AlN, nitrogen vacancy next to a lithium substitutional on aluminum (VN–LiAl), defect charge of -1 by DFT-r2SCAN (remark: the vacancy's electrons may be shared out unevenly) => average Bader charge of 2 Al atoms 2.4 Å from the defect center (lower-valued of 2 types at that distance) 1.83 e, net Bader charge of one aluminum atom located 2.4 Å from the center of the defect, for the higher-valued of 2 kinds of site there 1.93 e, ⟨q_Bader⟩ over 3 N atoms at 2.5 Å from the defect centre -2.35 e, Q_N (Bader, single atom at r = 2.9 Å from the defect centre) -2.40 e, ⟨q_Bader⟩ over 4 Al atoms at 3.2 Å from the defect centre 2.40 e, ⟨q_Bader⟩ over 2 N atoms at 3.2 Å from the defect centre -2.40 e
pristine aluminum (111) substrate, surface Al atom (bonded to 7 Al, and to Cl of the adsorbate; 0.3 Å above the adsorbate-free surface's top heavy atom; one of 2 alike) beside intact adsorbed Si2Cl6, adsorbate coverage of 0.91 per nm² by r2SCAN on r2SCAN+rVV10 geometries (remark: partly dissociated, with a bond stretched by over 18%; at best metastable, as a reacted form is lower) => atoms-in-molecules (AIM) charge on Al in the ground state 0.60 e, Bader charge of Al with the core hole (hole charge included) -0.64 e
chlorinated α-Al2O3(0001) (5.1 terminal Cl/nm², 5.1 bridging OH/nm²), surface Al atom (bonded to 3 O, H and Cl; 1.9 Å below the adsorbate-free surface's top heavy atom) beside the adsorbed product of the step O-H* + SiH2(NEt2)2 → O-SiH2(NEt2)* + HNEt2, adsorbate coverage of 0.73 per nm² by r2SCAN on r2SCAN+rVV10 geometries (remark: the product may have lower forms) => atoms-in-molecules (AIM) charge on Al in the ground state 2.46 e, Bader charge of Al with the core hole (hole charge included) 2.80 e
pristine (101) facet of anatase TiO2, Al atom (bonded to 3 Cl, and to O of the surface) of intact adsorbed AlCl3, adsorbate coverage of 0.86 per nm² by r2SCAN on r2SCAN+rVV10 geometries => atoms-in-molecules (AIM) charge on Al in the ground state 2.41 e, Bader charge of Al with the core hole (hole charge included) 2.65 e, increase in the adsorbate's Bader electron population with the core hole (an overestimate of the charge transfer) 0.23